Calculated properties

- electron-induced dipolar dissociation of gaseous TaCl3I into I⁻ and TaCl3⁺: CCSD(T)//ωB97X-D3(BJ) (remark: not checked against measurements) thermochemical onset at 0 K 7.48 eV
- an α-In2Se3-type monolayer of Ga2S3, at -4% biaxial strain, uniform polarization reversal at fixed lattice: r2SCAN+rVV10 (remark: not checked against measurements) switching barrier 111.34 meV per 5-atom cell
- O interstitial in amorphous In-Ga-O (In:Ga = 2:1), at a site where it rests at charge 0 as a peroxide ion, with O bonded to Ga at 2.03 Å, In at 2.17 Å, In at 2.58 Å, and O bonded to Ga at 2.13 Å, In at 2.23 Å: DD-PBE0 (remark: a learned potential made the glass; not checked against measurements, and a related check on crystals missed; a single hole may be bound too weakly; one site in one model) Ec − ε(0/1-) 0.05 eV, Ec − ε(1-/2-) 1.53 eV, ε(0/1-) − Ev 3.17 eV, ε(1-/2-) − Ev 1.68 eV
- a-HfO2 (6.7 OH/nm²), HfI4 adsorbed on a full inhibitor layer of trimethoxy(propyl)silane (bound by Si(nPr)(OMe)3 + H* → SiC5H13O2* + CH4O; 2.5 per nm²), less one molecule per cell,, cell footprint 1.19 nm²: r2SCAN+rVV10 (remark: not checked against measurements; includes a rearrangement of the surface; one patch of a glass that a learned potential made) molecular E_ads, negative for exothermic adsorption -1.37 eV